| Crystal | Symmetry | System | Method | Remark | Result |
|---|---|---|---|---|---|
| Bi2SSeTe | R3m | sheet, 3 layers | PBE+D3(BJ) | - | cleavage energy 0.42 J m-2 |
| Ti | Fm-3m | neutral Ti vacancy, 36-atom cell | r²SCAN | - | density of electronic states g(E) within roughly 0.4 eV on either side of the Fermi level 1.534 states/eV per atom |
| RbCuBr3(010) surface | Pbcn | slab thickness = 6.1 Å | LDA | not the ground state; doubtful: it includes the strain energy of another functional's geometry | surface energy σ 0.19 J m-2 |
| SiO2 | - | (100) slab, about 8 Å thick, with selenium in place of the outermost oxygen | PBEsol | - | ionization energy 5.79 eV |